Task: estimate the DFT (PBEsol) result for the (110) RuCoGa$_{2}$ surface [No. 123] (slab thickness = 8.2 Å).
Answer: vacuum work function 4.92 eV

Task: estimate the MACE-MPA-0 (machine-learned potential) result for the (110) surface of CsCl-type RhIn [Pm-3m] (11.3 Å film).
Answer: specific surface energy 1.08 J/m^2